RPBE gives the (11-20) facet of ordered AlP0.5As0.5 (space group #160) (film thickness 3.9 Å) an ionization energy of 5.75 eV.